Formula & Symmetry & Method & Calculated electronic band gap [eV] \\
\hline
LiSO$_3$F & C2/m, no. 12 & mBEEF & 7.0 \\